First-principles data

formula & symmetry & theory & result \\
\hline
orthorhombic K3Mg4Se4Br3 & Cmc21 & r²SCANh & theoretical minimum vertical gap between the valence and conduction bands 3.93 eV; D_calc 2.96 g/cm3; decomposition energy ΔE_d (compound minus competing phases) 39 meV atom⁻¹ \\
LiSi & I41/a & DFT-HSE06 & theoretical minimum vertical gap between the valence and conduction bands 0.87 eV \\